Task: estimate the PBE+D3(BJ) result for monoclinic W₃MoS₄Se₄ (Pm, #6) (+0.75% uniaxial strain along [010]) (remark: doubtful).
Answer: electron effective mass 0.65 m_0

Task: estimate the LDA result for orthorhombic Ba₂ZrTiO₆ (Amm2, #38) (-0.5% uniaxial strain along [100]).
Answer: electron effective mass 0.71 m_0